DFT results

We ran DFT-PBEsol on an antimony substitutional on bismuth (Sb(Bi)) in BaCuBiTe₃ in P1̄, No. 2 (1 in 6) and found that its substitution energy is 0.30 eV.